{"formula": "aluminum niobium oxide (AlNbO₄)", "sg": "Pnc2", "xc": "DFT-r2SCAN", "density of states effective mass for electrons [m0]": 21, "300 K effective density of conduction-band states NC [cm^-3]": 2.4e+21, "ΔE to next CB [eV]": 0.00, "valence-band hole effective mass [m0]": 2.2, "effective hole mass for density of states calculations [m0]": 3.5, "effective density of states at the valence band edge at 300 K [cm^-3]": 1.7e+20}
{"formula": "Mn₂P₄O₁₃", "sg": "C222₁", "xc": "r2SCAN+U", "density of states effective mass for electrons [m0]": 7.3, "300 K effective density of conduction-band states NC [cm^-3]": 5e+20, "separation between the lowest conduction band and the next one of the same spin [eV]": 0.00, "valence-band hole effective mass [m0]": 5.0, "effective hole mass for density of states calculations [m0]": 5.0, "effective density of states at the valence band edge at 300 K [cm^-3]": 2.8e+20}
{"formula": "Li9CrN5", "sg": "P-1", "xc": "DFT-r2SCAN", "density of states effective mass for electrons [m0]": 9.5, "300 K effective density of conduction-band states NC [cm^-3]": 7.3e+20, "ΔE to next CB [eV]": 0.00, "valence-band hole effective mass [m0]": 6.9, "effective hole mass for density of states calculations [m0]": 11, "effective density of states at the valence band edge at 300 K [cm^-3]": 9.8e+20}
{"formula": "La₂MnZnAs₂O₂", "sg": "P4̄m2", "xc": "DFT-r2SCAN", "density of states effective mass for electrons [m0]": 1.4, "300 K effective density of conduction-band states NC [cm^-3]": 4.3e+19, "separation between the lowest conduction band and the next one of the same spin [eV]": 0.11, "valence-band hole effective mass [m0]": 1.3, "effective hole mass for density of states calculations [m0]": 3.3, "effective density of states at the valence band edge at 300 K [cm^-3]": 1.5e+20}
{"formula": "C₆H₄BrNO₂Pb", "sg": "C2/c", "xc": "r2SCAN+rVV10", "density of states effective mass for electrons [m0]": 8.9, "300 K effective density of conduction-band states NC [cm^-3]": 6.7e+20, "ΔE to next CB [eV]": 0.00, "valence-band hole effective mass [m0]": 4.8, "effective hole mass for density of states calculations [m0]": 6.0, "effective density of states at the valence band edge at 300 K [cm^-3]": 3.6e+20}
{"formula": "Cs₃CdGe₂Br₉", "sg": "P3̄m1", "xc": "r2SCAN+rVV10", "density of states effective mass for electrons [m0]": 0.22, "300 K effective density of conduction-band states NC [cm^-3]": 2.6e+18, "ΔE to next CB [eV]": 1.43, "valence-band hole effective mass [m0]": 0.52, "effective hole mass for density of states calculations [m0]": 2.3, "effective density of states at the valence band edge at 300 K [cm^-3]": 8.9e+19}
{"formula": "rubidium terbium holmium oxide (Rb₃TbHo₂O₆)", "sg": "C2/m", "xc": "DFT-r2SCAN", "density of states effective mass for electrons [m0]": 1.3, "300 K effective density of conduction-band states NC [cm^-3]": 3.7e+19, "ΔE to next CB [eV]": 0.90, "valence-band hole effective mass [m0]": 2.3, "effective hole mass for density of states calculations [m0]": 6.7, "effective density of states at the valence band edge at 300 K [cm^-3]": 4.4e+20}
{"formula": "C12H10N2O5", "sg": "P-1", "xc": "r2SCAN+rVV10", "density of states effective mass for electrons [m0]": 15, "300 K effective density of conduction-band states NC [cm^-3]": 1.4e+21, "ΔE to next CB [eV]": 0.07, "effective hole mass for density of states calculations [m0]": 19, "effective density of states at the valence band edge at 300 K [cm^-3]": 2.1e+21, "ΔE(VB1–VB2) [eV]": 0.18}
{"formula": "RbIF₆", "sg": "R3̄", "xc": "DFT-r2SCAN", "density of states effective mass for electrons [m0]": 8.0, "300 K effective density of conduction-band states NC [cm^-3]": 5.7e+20, "ΔE to next CB [eV]": 0.10, "valence-band hole effective mass [m0]": 12, "effective hole mass for density of states calculations [m0]": 15, "effective density of states at the valence band edge at 300 K [cm^-3]": 1.5e+21}
{"formula": "Mg3BiSb", "sg": "P3m1", "xc": "r2SCAN+rVV10", "density of states effective mass for electrons [m0]": 0.73, "300 K effective density of conduction-band states NC [cm^-3]": 1.6e+19, "ΔE to next CB [eV]": 0.96, "valence-band hole effective mass [m0]": 0.26, "effective hole mass for density of states calculations [m0]": 0.54, "effective density of states at the valence band edge at 300 K [cm^-3]": 9.9e+18}
{"formula": "cesium strontium neptunium oxide (CsSr₂NpO₅)", "sg": "Immm", "xc": "DFT-r2SCAN", "density of states effective mass for electrons [m0]": 19, "300 K effective density of conduction-band states NC [cm^-3]": 2.1e+21, "separation between the lowest conduction band and the next one of the same spin [eV]": 0.00, "effective hole mass for density of states calculations [m0]": 19, "effective density of states at the valence band edge at 300 K [cm^-3]": 2.1e+21, "energy separation to the next valence band of the same spin [eV]": 0.47}
{"formula": "GdZnPO", "sg": "R-3m", "xc": "DFT-r2SCAN", "density of states effective mass for electrons [m0]": 0.82, "300 K effective density of conduction-band states NC [cm^-3]": 1.9e+19, "separation between the lowest conduction band and the next one of the same spin [eV]": 0.29, "valence-band hole effective mass [m0]": 0.55, "effective hole mass for density of states calculations [m0]": 1.4, "effective density of states at the valence band edge at 300 K [cm^-3]": 4e+19}
{"formula": "CsRb2CrO4", "sg": "I-42m", "xc": "r2SCAN+U", "density of states effective mass for electrons [m0]": 1.6, "300 K effective density of conduction-band states NC [cm^-3]": 5e+19, "separation between the lowest conduction band and the next one of the same spin [eV]": 1.64, "ΔE from CBM to opposite-spin CBM [eV]": 0.85, "valence-band hole effective mass [m0]": 9.9, "effective hole mass for density of states calculations [m0]": 9.6}
{"formula": "cesium magnesium hydride (Cs₂MgH₄)", "sg": "Pnma", "xc": "DFT-r2SCAN", "density of states effective mass for electrons [m0]": 1.4, "300 K effective density of conduction-band states NC [cm^-3]": 4.3e+19, "ΔE to next CB [eV]": 0.00, "valence-band hole effective mass [m0]": 2.8, "effective hole mass for density of states calculations [m0]": 7.6, "effective density of states at the valence band edge at 300 K [cm^-3]": 5.3e+20}
{"formula": "Cs₂GeCl₅F", "sg": "I4mm", "xc": "r2SCAN+rVV10", "density of states effective mass for electrons [m0]": 0.66, "300 K effective density of conduction-band states NC [cm^-3]": 1.4e+19, "ΔE to next CB [eV]": 3.41, "valence-band hole effective mass [m0]": 2.1, "effective hole mass for density of states calculations [m0]": 4.0, "effective density of states at the valence band edge at 300 K [cm^-3]": 2e+20}
{"formula": "Ac2ZnCrO6", "sg": "P4/mmm", "xc": "r2SCAN+U", "density of states effective mass for electrons [m0]": 4.7, "300 K effective density of conduction-band states NC [cm^-3]": 2.6e+20, "separation between the lowest conduction band and the next one of the same spin [eV]": 1.37, "valence-band hole effective mass [m0]": 0.97, "effective hole mass for density of states calculations [m0]": 1.5, "effective density of states at the valence band edge at 300 K [cm^-3]": 4.8e+19}
{"formula": "barium erbium bismuth oxide (Ba₂ErBiO₆)", "sg": "C2/m", "xc": "DFT-r2SCAN", "density of states effective mass for electrons [m0]": 0.55, "300 K effective density of conduction-band states NC [cm^-3]": 1e+19, "ΔE to next CB [eV]": 2.81, "valence-band hole effective mass [m0]": 2.5, "effective hole mass for density of states calculations [m0]": 10, "effective density of states at the valence band edge at 300 K [cm^-3]": 8e+20}
{"formula": "TlIn2TiBr6", "sg": "P-1", "xc": "r2SCAN+U+rVV10", "density of states effective mass for electrons [m0]": 3.3, "300 K effective density of conduction-band states NC [cm^-3]": 1.5e+20, "separation between the lowest conduction band and the next one of the same spin [eV]": 0.02, "ΔE from CBM to opposite-spin CBM [eV]": 0.66, "valence-band hole effective mass [m0]": 1.7, "effective hole mass for density of states calculations [m0]": 1.4}
{"formula": "AgCuHgGeS₄", "sg": "I4̄", "xc": "DFT-r2SCAN", "density of states effective mass for electrons [m0]": 0.086, "300 K effective density of conduction-band states NC [cm^-3]": 6.4e+17, "ΔE to next CB [eV]": 2.19, "valence-band hole effective mass [m0]": 0.87, "effective hole mass for density of states calculations [m0]": 1.7, "effective density of states at the valence band edge at 300 K [cm^-3]": 5.5e+19}
{"formula": "LaAuTeS", "sg": "Pbcm", "xc": "r2SCAN+rVV10", "density of states effective mass for electrons [m0]": 0.71, "300 K effective density of conduction-band states NC [cm^-3]": 1.5e+19, "ΔE to next CB [eV]": 0.68, "valence-band hole effective mass [m0]": 0.74, "effective hole mass for density of states calculations [m0]": 0.89, "effective density of states at the valence band edge at 300 K [cm^-3]": 2.1e+19}
{"formula": "Cs2NaGdP2", "sg": "Ibam", "xc": "r2SCAN+rVV10", "density of states effective mass for electrons [m0]": 0.36, "300 K effective density of conduction-band states NC [cm^-3]": 5.5e+18, "separation between the lowest conduction band and the next one of the same spin [eV]": 0.23, "ΔE from CBM to opposite-spin CBM [eV]": 0.21, "valence-band hole effective mass [m0]": 1.1, "effective hole mass for density of states calculations [m0]": 1.2}
{"formula": "Ti₂Sn(PO₄)₃", "sg": "R3̄c", "xc": "r2SCAN+U", "density of states effective mass for electrons [m0]": 7.3, "300 K effective density of conduction-band states NC [cm^-3]": 5e+20, "separation between the lowest conduction band and the next one of the same spin [eV]": 0.00, "ΔE from CBM to opposite-spin CBM [eV]": 1.18, "valence-band hole effective mass [m0]": 6.9, "effective hole mass for density of states calculations [m0]": 6.1}
{"formula": "cesium mercury cadmium fluoride (Cs₃Hg₂CdF₉)", "sg": "P3̄m1", "xc": "DFT-r2SCAN", "density of states effective mass for electrons [m0]": 0.41, "300 K effective density of conduction-band states NC [cm^-3]": 6.5e+18, "ΔE to next CB [eV]": 2.58, "valence-band hole effective mass [m0]": 1.0, "effective hole mass for density of states calculations [m0]": 6.7, "effective density of states at the valence band edge at 300 K [cm^-3]": 4.3e+20}
{"formula": "potassium thallium gadolinium iodide (K₂TlGdI₆)", "sg": "C2", "xc": "r2SCAN+rVV10", "density of states effective mass for electrons [m0]": 27, "300 K effective density of conduction-band states NC [cm^-3]": 3.4e+21, "separation between the lowest conduction band and the next one of the same spin [eV]": 0.03, "ΔE from CBM to opposite-spin CBM [eV]": 0.86, "valence-band hole effective mass [m0]": 2.8, "effective hole mass for density of states calculations [m0]": 4.0}
{"formula": "sodium calcium neptunium oxide (Na₂CaNpO₄)", "sg": "P2/m", "xc": "DFT-r2SCAN", "density of states effective mass for electrons [m0]": 2.4, "300 K effective density of conduction-band states NC [cm^-3]": 9.6e+19, "separation between the lowest conduction band and the next one of the same spin [eV]": 0.51, "ΔE from CBM to opposite-spin CBM [eV]": 0.33, "valence-band hole effective mass [m0]": 6.5, "effective hole mass for density of states calculations [m0]": 7.0}
{"formula": "BaGa₂SiO₆", "sg": "C2/c", "xc": "DFT-r2SCAN", "density of states effective mass for electrons [m0]": 0.44, "300 K effective density of conduction-band states NC [cm^-3]": 7.4e+18, "ΔE to next CB [eV]": 1.55, "valence-band hole effective mass [m0]": 3.3, "effective hole mass for density of states calculations [m0]": 3.4, "effective density of states at the valence band edge at 300 K [cm^-3]": 1.6e+20}
{"formula": "sodium thallium oxide (NaTlO₂)", "sg": "R3̄m", "xc": "DFT-r2SCAN", "density of states effective mass for electrons [m0]": 0.26, "300 K effective density of conduction-band states NC [cm^-3]": 3.4e+18, "ΔE to next CB [eV]": 4.69, "valence-band hole effective mass [m0]": 2.7, "effective hole mass for density of states calculations [m0]": 5.3, "effective density of states at the valence band edge at 300 K [cm^-3]": 3.1e+20}
{"formula": "Cs₂MgGeO₄", "sg": "Pc", "xc": "DFT-r2SCAN", "density of states effective mass for electrons [m0]": 0.38, "300 K effective density of conduction-band states NC [cm^-3]": 5.8e+18, "ΔE to next CB [eV]": 1.39, "valence-band hole effective mass [m0]": 4.3, "effective hole mass for density of states calculations [m0]": 5.0, "effective density of states at the valence band edge at 300 K [cm^-3]": 2.8e+20}
{"formula": "strontium vanadium nitride (Sr₂VN₃)", "sg": "C2/c", "xc": "DFT-r2SCAN", "density of states effective mass for electrons [m0]": 1.3, "300 K effective density of conduction-band states NC [cm^-3]": 3.6e+19, "ΔE to next CB [eV]": 0.06, "valence-band hole effective mass [m0]": 1.5, "effective hole mass for density of states calculations [m0]": 2.7, "effective density of states at the valence band edge at 300 K [cm^-3]": 1.1e+20}
{"formula": "Ca2WO5", "sg": "C2", "xc": "DFT-r2SCAN", "density of states effective mass for electrons [m0]": 4.4, "300 K effective density of conduction-band states NC [cm^-3]": 2.3e+20, "ΔE to next CB [eV]": 0.23, "valence-band hole effective mass [m0]": 2.7, "effective hole mass for density of states calculations [m0]": 4.4, "effective density of states at the valence band edge at 300 K [cm^-3]": 2.3e+20}
{"formula": "SrCaZnSbP", "sg": "Cmc21", "xc": "r2SCAN+rVV10", "density of states effective mass for electrons [m0]": 1.0, "300 K effective density of conduction-band states NC [cm^-3]": 2.6e+19, "ΔE to next CB [eV]": 0.74, "valence-band hole effective mass [m0]": 0.24, "effective hole mass for density of states calculations [m0]": 0.32, "effective density of states at the valence band edge at 300 K [cm^-3]": 4.6e+18}
{"formula": "wurtzite-stannite Cu₂MnSiS₄", "xc": "DFT-r2SCAN", "density of states effective mass for electrons [m0]": 4.3, "300 K effective density of conduction-band states NC [cm^-3]": 2.2e+20, "separation between the lowest conduction band and the next one of the same spin [eV]": 0.07, "valence-band hole effective mass [m0]": 1.7, "effective hole mass for density of states calculations [m0]": 1.8, "effective density of states at the valence band edge at 300 K [cm^-3]": 6.1e+19}